Computed values

We ran PW91 on the (010) facet of GeSe2 (#43) (22.1 Å film) and found that its CBM depth below vacuum is 4.73 eV. When the (11-20) facet of wurtzite CdSe (8.6 Å film) is calculated with DFT (PBE), the CBM depth below vacuum is 4.24 eV. When CdSe (hexagonal, P63mc) is measured, the electron affinity is 4.95 eV. We ran WC on a nanosheet of W2Te3S (remark: doubtful) and found that its CBM depth below vacuum is 3.42 eV. When a sheet of HfSSe (P2/m) (2 layers) is calculated with PBE+D3(BJ), the CBM depth below vacuum is 5.21 eV. When the (001) surface of beta-Li2SO4 (P21/c) (7.9 Å film) is calculated with r2SCAN meta-GGA, the CBM depth below vacuum is 0.73 eV. We ran PBE+D3(BJ) on a sheet of InGaSSe (R3m) (2 layers) and found that its CBM depth below vacuum is 4.62 eV. We ran rev-vdW-DF2 on a sheet of InS (P63/mmc) (3 layers) and found that its CBM depth below vacuum is 5.09 eV. When the (010) surface of M'-YTaO4 (P2/c) (10.8 Å film) is calculated with DFT (PBEsol), the CBM depth below vacuum is 3.54 eV.